First-principles data

At the transition-state theory on rev-vdW-DF2//r2SCAN+rVV10 level, the reaction HfCp2Me2 → Hf(C5H5)2Me* + Me* (HfCp2Me2 = bis(cyclopentadienyl)dimethylhafnium) on a-HfO2 with an OH site density of 6.7 sites/nm² (1.19 nm² cell, gas at 10 Pa) (remark: this method missed its lab check on sticking probabilities; a lower path may exist; one patch of a glass that a learned potential made; with estimated vibrations) shows a common logarithm of the forward reaction rate coefficient (per second, from the adsorbed state) at 250 °C of -1.9. At the transition-state theory on ωB97M-V//r2SCAN+rVV10 level, the reaction N-H* + Ru(tmm)(CO)3 → N-Ru(CO)3(tmm·H)* (Ru(tmm)(CO)3 = tricarbonyl(trimethylenemethane)ruthenium) at a full inhibitor layer of HCOOH (bound by HCOOH + NH2* → CHO2* + NH3; 4.3 per nm²), less one molecule per cell, on a-Si3N4 with 4.3 NH2/nm² and 4.3 NH/nm² (1.16 nm² cell, gas at 10 Pa) (remark: not checked against measurements; from a constrained structure, not a true saddle; its edge-sharing tetrahedra may be unusually reactive; one patch of a glass that a learned potential made; the slab has a lower form; the true top may be higher; with estimated vibrations) shows a common logarithm of the forward reaction rate coefficient (per second, from the adsorbed state) at 250 °C of -1.4. According to transition-state theory on ωB97M-V//r2SCAN+rVV10, the reaction O-[C3H9Si]* + InCp → O-In* + [C3H9Si]C5H5 (InCp = (cyclopentadienyl)indium) at a full inhibitor layer of (dimethylamino)trimethylsilane (bound by SiMe3(NMe2) + H* → SiC3H9* + C2H7N; 2.8 per nm²), less one molecule per cell, on a-SiO2 with an OH site density of 4.1 sites/nm² (1.45 nm² cell, gas at 10 Pa) (remark: not checked against measurements; one patch of a glass that a learned potential made; the slab has a lower form; with estimated vibrations) has a common logarithm of the forward reaction rate coefficient (per second, from the adsorbed state) at 250 °C of -12.7. According to transition-state theory on optB88-vdW//r2SCAN+rVV10, the reaction [C5H7O2]* + Ru(EtCp)2 → EtCp* + [C5H7O2]Ru(EtCp)* (Ru(EtCp)2 = bis(ethylcyclopentadienyl)ruthenium) at a full inhibitor layer of acetylacetone (enol) (bound by Hacac → C5H7O2* + ½ H2; 2.7 per nm²) on bare tungsten(110) (1.48 nm² cell, gas at 10 Pa) (remark: not checked against measurements; from a constrained structure, not a true saddle; with estimated vibrations) has a common logarithm of the forward reaction rate coefficient (per second, from the adsorbed state) at 250 °C of -36.4. According to transition-state theory on optB88-vdW//r2SCAN+rVV10, the reaction Ru(cymene)(chd) → Ru(cymene)* + chd* (Ru(cymene)(chd) = (1,3-cyclohexadiene)(p-cymene)ruthenium) at a full inhibitor layer of acetylacetone (enol) (bound by Hacac → C5H7O2* + ½ H2; 2.5 per nm²) on bare ruthenium(0001) (1.57 nm² cell, gas at 10 Pa) (remark: not checked against measurements; from a constrained structure, not a true saddle; its electronic state is in doubt; the inhibitors move aside, over an unknown barrier; with estimated vibrations) has a common logarithm of the forward reaction rate coefficient (per second, from the adsorbed state) at 250 °C of -21.0. At the transition-state theory on rev-vdW-DF2//r2SCAN+rVV10 level, the reaction [C4H10Si]H* + MoCl5 → [C4H10Si]MoCl4* + HCl at a full inhibitor layer of butylsilane (bound by SiH3(nBu) + H* → SiC4H11* + H2; 2.7 per nm²), less one molecule per cell, on amorphous Al2O3 with 7.2 OH per nm² (1.11 nm² cell, gas at 10 Pa) (remark: not checked against measurements; one patch of a glass that a learned potential made; the slab has a lower form; with estimated vibrations) shows a common logarithm of the forward reaction rate coefficient (per second, from the adsorbed state) at 400 °C of 5.0. According to transition-state theory on optB88-vdW//r2SCAN+rVV10, the reaction [C2H3O2]* + WF6 → F* + [C2H3O2]WF5* at a full inhibitor layer of acetic acid (bound by AcOH → C2H3O2* + ½ H2; 5.6 per nm²) on bare TiN(100) (1.78 nm² cell, gas at 10 Pa) (remark: not checked against measurements; an unconfirmed saddle; its electronic state is in doubt; the adsorbed precursor is ionized, so this holds only at about one per cell; with estimated vibrations) has a common logarithm of the forward reaction rate coefficient (per second, from the adsorbed state) at 400 °C of 5.0. At the transition-state theory on optB88-vdW//r2SCAN+rVV10 level, the reaction O-H* + Hf(MeCp)2Me2 → O-Hf(MeCp)Me2* + MeCpH (Hf(MeCp)2Me2 = dimethylbis(methylcyclopentadienyl)hafnium) on hydroxylated ZrO2(-111) in the monoclinic phase, with 4.5 bridging OH/nm² (1.33 nm² cell, gas at 10 Pa) (remark: r2SCAN+rVV10 missed its lab check on sticking probabilities; a lower path may exist; with estimated vibrations) shows a common logarithm of the forward reaction rate coefficient (per second, from the adsorbed state) at 250 °C of 1.7.